Calculated properties

With HSE06, we obtain for CuCNH₂S₂ [P2₁2₁2₁, no. 19] a computed band gap of 2.74 eV. Calculations on CrO₆RbTe [P312, no. 149] with HSE06 yield a computed band gap of 2.61 eV. With HSE06, we obtain for Ba₂Bi₂Zn [Ibam, no. 72] a computed band gap of 0.55 eV. With HSE06, we obtain for K2PuF6 [Immm] a computed band gap of 3.64 eV.